Calculated properties

α-cristobalite SiO$_2$(101) surface with 4.9 single silanol groups/nm², reaction O-SiH3* + iPrOH → O-SiH2(OiPr)* + H2 (co-reactant's ligand exchange; following O-H* + SiH3(NiPr2) → O-SiH3* + HNiPr2; the grafted Si is bonded to one O of the surface), periodic cell with a 1.63 nm² cross section
functional: transition-state theory on HSE06-D3(BJ)//r2SCAN+rVV10
remark: r2SCAN+rVV10 missed its lab check on barriers; a higher saddle may lie on the way
log10 of the number of barrier crossings per second per free site from the gas at 1 Torr and 100 °C: -7.0
log10 of the number of barrier crossings per second per free site from the gas at 1 Torr and 200 °C: -5.7
log10 of the number of barrier crossings per second per free site from the gas at 1 Torr and 300 °C: -4.8
log10 of the number of barrier crossings per second per free site from the gas at 1 Torr and 400 °C: -4.2
lg(k/s⁻¹) for passage over the barrier from the adsorbed state at 100 °C: -5.9
lg(k/s⁻¹) for passage over the barrier from the adsorbed state at 200 °C: -2.3

bare Ge(111), with adatoms and rest atoms (2×2), etch step COF2(g) → COF (on 1 Ge) + F (on 1 Ge) (COF2 breaking its C-F bond), periodic slab with a lateral area of 1.66 nm²
functional: transition-state theory on HSE06-D3(BJ)//r2SCAN+rVV10
remark: not checked against measurements; other bonds change too
decadic logarithm of the barrier-crossing frequency per vacant site in s⁻¹ from the gas at 1 Torr and 25 °C: -1.7
decadic logarithm of the barrier-crossing frequency per vacant site in s⁻¹ from the gas at 1 Torr and 250 °C: -0.4
decadic logarithm of the barrier-crossing frequency per vacant site in s⁻¹ from the gas at 1 Torr and 600 °C: 0.5